DFT results

- I41md TaAs(101) on F-43m GaSb(110): r2SCAN+rVV10 (remark: this method failed a lab check: work of separation) separation work 1.70 J/m^2
- Cr$_4$Mn$_3$Zn$_2$GeSe$_3$S$_5$(10$\bar{1}$2) (P31m): r²SCAN surface energy 0.6 J/m^2
- Fm-3m Au(111) on P4/nmm LiOH(001): r2SCAN+rVV10 (remark: this method failed a lab check: work of separation) separation work 0.394 J/m^2
- tetragonal BaTiO$_3$ (110) covered by GdScO$_3$ (001): r2SCAN+rVV10 with HSE06 band edges (remark: 4f levels left out) VBO (GdScO$_3$ relative to BaTiO$_3$) 0.404 eV, CBO (GdScO$_3$ relative to BaTiO$_3$) 3.40 eV
- P-3m1 MgCl2(0001) on P42/mnm ZnF2(100): r2SCAN+rVV10 with HSE06 band edges VBO (MgCl$_2$ relative to ZnF$_2$) 1.34 eV, CBO (MgCl$_2$ relative to ZnF$_2$) 2.19 eV
- B2 nickel beryllide: r²SCAN formation energy from the elements -0.5 eV per atom
- WC (11$\bar{2}$0) contact on cubic C (111), fit 2: r2SCAN+rVV10 with HSE06 band edges (remark: this method failed a lab check: a barrier's change between two metals on one substrate) n-SBH 4.08 eV, p-SBH 1.22 eV
- SrTiO$_3$ (110) covered by RuSb$_2$ (110): r2SCAN+rVV10 with HSE06 band edges VBO (RuSb$_2$ relative to SrTiO$_3$) 2.61 eV, CBO (RuSb$_2$ relative to SrTiO$_3$) -0.200 eV
- TaSi$_2$/ZnS (110): r2SCAN with HSE06 band edges (remark: this method failed a lab check: a barrier's change between two contacts on one III–V crystal; this method failed a lab check: a barrier's change between two nitrides or other such compounds on Si or Ge) n-SBH 1.36 eV, p-SBH 2.00 eV
- LiF (100) on top of Ca$_3$WO$_6$ (001): r2SCAN+rVV10 separation work 0.771 J/m^2, d$_{min}$ (film–substrate) 1.96 Å, interfacial dipole shift -0.445 eV
- Al$_3$Hf$_4$Sc$_2$ (P6$_3$/mcm): GGA-PBEsol (remark: the magnetic order is undecided) magnetic moment 0.0 μB/atom
- KNdTe$_2$ (10$\bar{1}$4) covered by CdTe (110): r2SCAN+rVV10 with HSE06 band edges (remark: 4f levels left out) VBO (CdTe relative to KNdTe$_2$) 0.0347 eV, CBO (CdTe relative to KNdTe$_2$) -0.263 eV
- Fm-3m BaS(100) on Fm-3m MgO(100): r2SCAN+rVV10 separation work 0.457 J/m^2, d$_{min}$ (film–substrate) 2.85 Å, interfacial dipole shift -0.183 eV
- V (110)/NaTaO$_3$ (001) interface: r2SCAN+rVV10 (remark: this method failed a lab check: a work of adhesion's change between two substrates) ideal work of separation (W$_{sep}$) 2.70 J/m^2, work of adhesion (capped at twice the metal surface energy) 2.70 J/m^2, contact angle θ 94.5 deg
- CaF$_2$ (111) on top of ZrCl$_2$ (0001): r2SCAN+rVV10 separation work 0.214 J/m^2, d$_{min}$ (film–substrate) 3.09 Å, interfacial dipole shift 0.240 eV
- Ta$_2$C (0001) on top of AlN (11$\bar{2}$0), fit 4: r2SCAN+rVV10 d$_{min}$ (film–substrate) 2.22 Å, interfacial dipole shift 1.66 eV